DFT results

Crystal & Case & Functional & Remark & Result \\
\hline
pair of neutral Pd and Sb atoms in vacuum & lowest state found, impact parameter b = 0, vs. E_cm & scalar-relativistic ωB97M-V & not checked against measurements & distance of closest approach (at 1000 eV) 0.716 Å; distance of closest approach (at 3000 eV) 0.517 Å \\
surface-fluorinated α-Al2O3(0001), 15.3 F nm⁻² & ligand transfer F* + HCl → Cl* + HF, which hands Cl to a top Al atom (originally bonded to 3 O and 3 F), surface unit cell of 1.37 nm² & rev-vdW-DF2//r2SCAN+rVV10 & r2SCAN+rVV10 missed its lab check on barriers; a lower path may exist & activation barrier (from the adsorbed state) 3.32 eV; transition-state energy (relative to the separated reactants) 3.20 eV; reverse barrier (from the adsorbed products) 2.20 eV; overall barrier (largest rise from any state to a later one, desorption included) 3.32 eV \\